DFT results

Si(100)-2×1 slab with the dangling bond of every dimer atom saturated by one H, reaction Si-H* + Ta(OEt)5 → Si-Ta(OEt)4* + EtOH (ligand exchange on a hydrogen-ended surface), computational cell spanning 1.18 nm^2
functional: transition-state theory on r²SCAN+rVV10
remark: not checked against measurements; crowded by its periodic images; the products lie above the transition state
log10(k/s⁻¹) from the adsorbed state at 100 °C: -0.3
log10(k/s⁻¹) from the adsorbed state at 200 °C: 2.5
log10(k/s⁻¹) from the adsorbed state at 300 °C: 4.3
log10(k/s⁻¹) from the adsorbed state at 400 °C: 5.6

a-Si3N4 (NH2 areal density = 4.3 nm⁻², NH areal density = 4.3 nm⁻²), etch step (*N)3Si(NH2) + HF(g) → (*N)2SiF(NH2) + *NH (HF breaking the Si-N back bond), scission of the 1.79 Å bond at the Si with starting Si-N bonds of 1.73, 1.73, 1.79 and 1.79 Å, in-plane cell area 1.16 nm²
functional: transition-state theory on RPBE//r²SCAN+rVV10
remark: r2SCAN+rVV10 missed its lab check on barriers; a higher saddle may lie on the way; its edge-sharing tetrahedra may be unusually reactive; one patch of a glass that a learned potential made; one site of one small amorphous model; the surface is metastable, as it has a lower form
log10(k/s⁻¹) for barrier crossing from the adsorbed state at 25 °C: -6.2
log10(k/s⁻¹) for barrier crossing from the adsorbed state at 250 °C: 1.6
log10(k/s⁻¹) for barrier crossing from the adsorbed state at 600 °C: 5.7

(NH2 + H)/AlN(10-10) (1 NH2 per top Al site, 1 H per top N site), etch step *Al + *NH2 + HCl(g) + H2O(g) → *Al-Cl + H2O(g) + NH3(g) (HCl turning NH2 into NH3, with H2O as the proton's relay), lateral cell size: 0.93 nm²
functional: transition-state theory on RPBE//r²SCAN+rVV10
remark: not checked against measurements; a higher saddle may lie on the way; the saddle covers only a later part of the step
log₁₀[k(25 °C)/s⁻¹] for crossing the barrier from the path's starting point: -8.7
log₁₀[k(250 °C)/s⁻¹] for crossing the barrier from the path's starting point: 0.6
log₁₀[k(600 °C)/s⁻¹] for crossing the barrier from the path's starting point: 5.7

low-cristobalite SiO2(101) with 4.9 single silanol groups per square nanometre, reaction O-Sb(OEt)2* + H2O → O-Sb(OH)(OEt)* + EtOH (co-reactant's ligand exchange; following O-H* + Sb(OEt)3 → O-Sb(OEt)2* + EtOH; the grafted Sb is bonded to one O of the surface), 1.63 nm² simulation cell
functional: transition-state theory on rev-vdW-DF2//r²SCAN+rVV10
remark: r2SCAN+rVV10 missed its lab check on barriers; the products lie above the transition state
log10(k/s⁻¹) from the adsorbed state at 300 °C: 5.7
log10(k/s⁻¹) from the adsorbed state at 400 °C: 6.7

Si0.5Ge0.5(100) fully covered by OH–Si–Ge–H dimers, with the adsorbates on alternating sides of the row, etch step (*GeH)(*Si)2Si(OH) + HF(g) + HF(g) → (*GeH)(*Si)2SiF + HF(g) + H2O(g) (HF replacing OH, with a second HF as the proton's relay), central Si, starting bonds to O/Si/Si/Ge = 1.66/2.35/2.36/2.47 Å, dissociation of the 1.66 Å bond, 1.22 nm² per cell
functional: transition-state theory on RPBE//r²SCAN+rVV10
remark: r2SCAN+rVV10 missed its lab check on barriers; one random arrangement of the alloy
log10(k/s⁻¹) for barrier crossing from the adsorbed state at 25 °C: -5.4
log10(k/s⁻¹) for barrier crossing from the adsorbed state at 250 °C: 1.9
log10(k/s⁻¹) for barrier crossing from the adsorbed state at 600 °C: 5.7

hydroxylated anatase TiO2(001), with 4.7 terminal OH per nm², reaction O-Ti(OiPr)3* → O-Ti(OH)(OiPr)2* + MeCH=CH2 (alkene elimination; following O-H* + Ti(OiPr)4 → O-Ti(OiPr)3* + iPrOH; the grafted Ti is bonded to one O and one OH of the surface), 1.28 nm² cell
functional: transition-state theory on HSE06-D3(BJ)//r²SCAN+rVV10
remark: not checked against measurements; the forward barrier counts from a state in which a bond has already changed
log10 of the rate constant in s⁻¹ from an intermediate at 100 °C: -11.8
log10 of the rate constant in s⁻¹ from an intermediate at 200 °C: -6.5
log10 of the rate constant in s⁻¹ from an intermediate at 300 °C: -3.0
log10 of the rate constant in s⁻¹ from an intermediate at 400 °C: -0.6

otherwise H-covered Ge(001)-2×1, reaction GeH2* → Ge* + H2(g) (elimination from an adsorbed fragment; the group's H leaves with one of its own H atoms) bridging neighbouring atoms of two dimers in one row (Ge and Ge), 2.56 nm² cell
functional: transition-state theory on rev-vdW-DF2//r²SCAN+rVV10
remark: not checked against measurements
log₁₀ of the first-order rate constant for barrier crossing at 300 °C, in s⁻¹: 1.9
log₁₀ of the first-order rate constant for barrier crossing at 400 °C, in s⁻¹: 3.7
log₁₀ of the first-order rate constant for barrier crossing at 500 °C, in s⁻¹: 5.0

hydroxylated α-Al2O3(0001) with 15.3 bridging OH per nm², reaction O-H* + LaCp3 → O-La(C5H5)2* + CpH (first ligand exchange), computational cell spanning 1.37 nm^2
functional: transition-state theory on HSE06-D3(BJ)//r²SCAN+rVV10
remark: r2SCAN+rVV10 missed its lab check on barriers
log10(k/s⁻¹) from the adsorbed state at 100 °C: -6.2
log10(k/s⁻¹) from the adsorbed state at 200 °C: -2.1
log10(k/s⁻¹) from the adsorbed state at 300 °C: 0.6
log10(k/s⁻¹) from the adsorbed state at 400 °C: 2.4

Ti(0001) with 7.6 F per nm² on its terrace, etch step *TiF3 + *F → TiF4(g) (the Ti is an adatom, and takes F from the terrace), 1.19 nm² cell
functional: transition-state theory on rev-vdW-DF2//r²SCAN+rVV10
remark: not checked against measurements; a higher saddle may lie on the way; its electronic state is in doubt; r2SCAN+rVV10's magnetism here may be an artefact; the products lie above the transition state
log10 of the barrier-crossing rate constant in s⁻¹ at 25 °C: -1.3
log10 of the barrier-crossing rate constant in s⁻¹ at 250 °C: 4.8
log10 of the barrier-crossing rate constant in s⁻¹ at 600 °C: 8.0

clean GaAs(001)-c(4×4)α surface, reaction GaCl3(g) → GaCl2* + Cl* (dissociative adsorption; GaCl2 goes to the As atom and Cl to the Ga atom) at the two atoms of one dimer (bare Ga and bare As), central member of a block of dimers, supercell area 1.28 nm²
functional: transition-state theory on rev-vdW-DF2//r²SCAN+rVV10
remark: r2SCAN+rVV10 missed its lab check on barriers
log10(k/s⁻¹) from the adsorbed state at 400 °C: 9.8
log10(k/s⁻¹) from the adsorbed state at 550 °C: 10.3
log10(k/s⁻¹) from the adsorbed state at 700 °C: 10.7